- HfTi₂C₃ (P3̄m1, no. 164): HSE06 elastic constant C33 529.3 GPa, elastic constant C44 156.8 GPa, Poisson's ratio (Hill average) 0.316
- LaIrGe (P6₃/mmc, no. 194): GGA-PBEsol elastic constant C33 104.1 GPa, elastic constant C44 34.94 GPa, Poisson's ratio (Hill average) 0.397, longitudinal speed of sound in a polycrystal 3.752 km/s, transverse speed of sound in a polycrystal 1.552 km/s, elastic Debye temperature 185.9 K